Computed values

At the GGA-PBEsol level, Hf0.5Zr0.5O2 in the orthorhombic Pbcn structure with 37.5% Sn substitution on the cation sublattice (relaxed lattice parameters and positions (zero stress), one Sn12Hf10Zr10O64 SQS, no configurational averaging) (remark: not checked against measurements; the monoclinic phase is strongly distorted) shows an energy relative to the m-phase of 8.5 meV per formula unit.
At the HSE06 on r2SCAN+rVV10 geometries level, t-phase (P42/nmc) ZrO2 with 12.5% Si substitution on the cation sublattice in a clustered, adjacent-site configuration (variable-cell relaxation to zero stress, Zr28Si4O64 supercell) (remark: the same calculation in r2SCAN+rVV10 missed its lab check; the monoclinic phase is strongly distorted; the tetragonal cell is distorted, and is tetragonal only on average) shows an energy relative to the m-phase of -6.7 meV per formula unit.
According to GGA-PBEsol, antipolar orthorhombic (Pbca) HfO2 with Si on 12.5% of the cation sites, with the dopants clustered on neighbouring sites (variable-cell relaxation to zero stress, Hf28Si4O64 supercell) (remark: not checked against measurements; the monoclinic phase is strongly distorted) has an energy relative to the m-phase of 97.0 meV per formula unit.
At the DFT-LDA level, Ge-doped antipolar orthorhombic Pbca ZrO2 with 18.8% of the cation sites occupied by Ge (relaxed lattice parameters and positions (zero stress), one Zr26Ge6O64 SQS, no configurational averaging) (remark: not checked against measurements; the monoclinic phase is strongly distorted) shows an energy relative to the m-phase of 76.1 meV per formula unit.